Calculated properties

barium lead fluoride (Ba3PbF8) (Pm-3m, #221) was studied in hybrid DFT (HSE06) (remark: doubtful: it includes the strain energy of another functional's geometry), where its mixing energy relative to PbF2 and BaF2 in the Fm-3m structure equals 6.047 meV atom⁻¹.